DFT results

Q: What does rev-vdW-DF2//r²SCAN+rVV10 give for the reaction GeH3CH3(g) → GeH2CH3* + H* (dissociative adsorption) at two bonded surface atoms (bare Si and bare Si) on Si(110) surface with all other surface sites capped by H (periodic surface cell, 1.25 nm²) (remark: not checked against measurements)?
A: The binding energy before reaction (negative if bound) is -0.52 eV and the energy of reaction, from isolated reactants to product is -2.23 eV.

Task: estimate the ωB97M-V//r²SCAN+rVV10 result for the reaction N-H* + Zr(NMe2)4 → N-Zr(NMe2)3* + HNMe2 (first ligand exchange) on α-cristobalite SiO2(101) at a coverage of 4.9 NH2 nm⁻² (periodic surface cell, 1.63 nm²) (remark: not checked against measurements; the surface is metastable, as it has a lower form).
Answer: binding energy before reaction (negative if bound) -1.02 eV, reaction energy ΔE, separated reactants → separated products -0.45 eV, E_rxn at the most stable site found (separated products vs. separated reactants) -0.86 eV, E(adsorbed products) − E(separated reactants), before desorption -1.54 eV and ΔE_des of the gaseous product 1.10 eV

Q: What does rev-vdW-DF2//r²SCAN+rVV10 give for the reaction Al(CH3)3(g) → Al(CH3)2* + CH3* (dissociative adsorption; Al(CH3)2 goes to the As atom and CH3 to the Ga atom) at the two atoms of one dimer (bare Ga and bare As) on bare GaAs (001) face with the α variant of the centered 4×4 reconstruction (at the center dimer of a dimer block, 1.28 nm² supercell) (remark: not checked against measurements)?
A: The binding energy before reaction (negative if bound) is -0.70 eV and the energy of reaction, from isolated reactants to product is -1.03 eV.

Q: What does r²SCAN+rVV10 give for the etch step (*Ge)3GeCl + HF(g) → (*Ge)3GeF + HCl(g) (HF replacing Cl) on (111) surface of germanium with every outermost atom terminated by a single chlorine atom (supercell cross-section 1.25 nm²) (remark: not checked against measurements)?
A: The binding energy of the reactant to the surface (negative if bound) is -0.17 eV, the overall reaction energy (isolated reactants to isolated products) is 0.35 eV, the reaction energy ΔEr (free reactants to adsorbed products, desorption excluded) is 0.12 eV and the E_des of the gaseous product is 0.23 eV.

Q: What does r²SCAN+rVV10 give for the etch step (*Ge)(*Si)GeCl2 + HCl(g) → (*Si)GeCl3 + *GeH (HCl breaking the Ge-Ge back bond; once the site has reacted with 1 HCl) on chlorine-passivated Si0.5Ge0.5(100)-2×1 surface with a single Cl bonded to every dimer atom (at the Ge that starts bonded to Cl at 2.17, Cl at 2.18, Si at 2.41 and Ge at 2.45 Å, whose 2.45 Å bond breaks, 1.22 nm² cell) (remark: not checked against measurements; includes the strain of a crowded layer; one random arrangement of the alloy)?
A: The binding energy of the reactant to the surface (negative if bound) is -0.18 eV and the ΔE_rxn from isolated reactants to product is -0.02 eV.

Q: What does rev-vdW-DF2//r²SCAN+rVV10 give for the reaction O-H* + SiH4 → O-SiH3* + H2 (first ligand exchange) on hydroxylated alpha-Al2O3 (0001) surface with 15.3 bridging OH groups per square nanometre (periodic surface cell, 1.37 nm²) (remark: not checked against measurements)?
A: The binding energy before reaction (negative if bound) is -0.26 eV, the reaction energy ΔE, separated reactants → separated products is 0.63 eV, the E_rxn at the most stable site found (separated products vs. separated reactants) is -0.94 eV, the E(adsorbed products) − E(separated reactants), before desorption is 0.54 eV and the ΔE_des of the gaseous product is 0.09 eV.

Task: estimate the RPBE//r²SCAN+rVV10 result for the reaction N-SiH2Cl* + H → N-SiHCl* + H2 (hydrogen abstraction by a radical; following N-H* + SiH2Cl2 → N-SiH2Cl* + HCl; the grafted Si is bonded to one NH of the surface) on beta-Si3N4 (0001) surface, 6.0 NH2/nm² + 6.0 NH/nm² (periodic surface cell, 1.50 nm²) (remark: not checked against measurements).
Answer: binding energy before reaction (negative if bound) 0.12 eV, reaction energy ΔE, separated reactants → separated products -0.78 eV, E(adsorbed products) − E(separated reactants), before desorption -0.77 eV and ΔE_des of the gaseous product -0.01 eV

Q: What does r²SCAN+rVV10 give for the etch step CCl4(g) → CCl (on 3 Ru) + 3 Cl (each on 2 Ru) (CCl4 breaking its C-Cl bond) on bare Ru(10-10) (0.92 nm² cell) (remark: not checked against measurements; r2SCAN+rVV10's magnetism here may be an artefact)?
A: The initial-state adsorption energy E_ads (negative values indicate binding) is -1.54 eV.